DFT results

TlGaSeTe in R3m, sheet, 2 layers by PBE+D3 (remark: doubtful) → workfunction 4.79 eV
(010)-oriented orthorhombic GaAl2P2As surface in No. 44, 9.8 Å film by HSE06@PBE → electron affinity 4.26 eV
hcp elemental cadmium, under +2% of biaxial strain in the (0001) plane by r2SCAN+rVV10 (remark: doubtful) → electronic DOS in a window of about ±0.4 eV centered on the Fermi energy 0.316 states/eV per atom
monoclinic Hf3Zr2S10 in No. 12, two-dimensional crystal, 2 layers by PBE+D3(BJ) → ionization potential 6.35 eV
CuAu-ordered Ga2SbAs in No. 115 by DFT (LDA) → density 5.605 g/cc, mean nearest-neighbour distance 2.501 Å, average distance between Sb and its 4 nearest neighbours 2.589 Å, average distance between As and its 4 nearest neighbours 2.471 Å
trigonal GeSi4C5 in No. 156 by DFT-PBE → unit-cell parameter a 3.134 Å, c 12.82 Å
rhombohedral Mg4Sn3SiN8 in No. 160 by DFT-r2SCAN → theoretical electronic band gap 0.32 eV
(100)-oriented tetragonal Ga3As2Sb surface in No. 119, 8.2 Å film by DFT-PBEsol → ionization potential 4.70 eV
trigonal YSc5N6 in No. 164, neutral Sc vacancy (site 3 of 3), 36-atom cell, from the pure elements by DFT (LDA) → formation energy E_f 10.30 eV
monoclinic WMoSeTe3 in No. 12, two-dimensional crystal, 2 layers by HSE06@PBE → theoretical electronic band gap 1.38 eV
(110)-oriented tetragonal InSn surface in No. 123, 9.4 Å film by DFT-PBE → specific surface energy 0.42 J/m2
InGaSSe in P3m1, sheet, 1 layer by PET-MAD-S 1.6+D3(BJ) (machine-learned potential) → formation energy -0.63 eV atom⁻¹